DFT results

DFT-PBEsol gives the band of the bend of OH bonded to Si (mixed with the Si-O stretch of OH bonded to Si; motion of the slab's own bonds; one mode per cell) at the reacting site after the step O-H* + SiH2I2 → O-SiH2I* + HI on a-SiO₂ terminated by OH at an areal density of 4.1 nm⁻² (1.5 nm² surface cell) (remark: not checked against measurements; one small patch, and a learned potential made the glass; the product may have lower forms; rough, from few k-points) an integrated IR absorption intensity per cell, summed over both in-plane polarisations of 47 km/mol.